Within optB88-vdW//r²SCAN+rVV10, the reaction SiMe2(C2H4CF3)(NMe2) → C7H15F3NSi* + H* (by C-H scission; SiMe2(C2H4CF3)(NMe2) = (dimethylamino)dimethyl(3,3,3-trifluoropropyl)silane) on clean (110) facet of Mo (1.12 nm² supercell) (remark: not checked against measurements) is found to have a reaction energy (from the separated reactants to the adsorbed products) of -2.01 eV.